Calculated properties

Crystal	System	Theory	Remark	Result
B on Si's site with added H near the interface of Si4O5N2 on Si(001)	3.5 Å into the Si from interface 1	HISS	one site in one model; not checked against measurements	energy gain on capture of a free H atom (positive if bound) without change of the charge state -1 1.22 eV; dissociation energy to release a free H atom with the Fermi level at the VBM of Si (positive if bound) 2.94 eV; binding energy Eb with respect to a free H atom (EF at Si mid-gap, Eb > 0 if bound) 2.24 eV; energy gained on binding a free hydrogen atom when the Fermi level lies at the conduction band minimum of silicon 1.54 eV
nitrogen dangling bond with two Si neighbours and one Ga neighbour plus an added H atom, near the interface of Si3N4 grown on the polar faces of Al0.25Ga0.75N	1.3 Å deep in a-Si3N4 beyond interface no. 1 (metal-polar Al0.25Ga0.75N(0001))	HISS	one site in one model; a lower structure may be missing; not checked against measurements	binding energy relative to an isolated H atom with the Fermi level at midgap of Al0.25Ga0.75N (positive = bound) 3.94 eV; energy cost of removing the bound H as a free atom with EF at the conduction band edge of Al0.25Ga0.75N 1.64 eV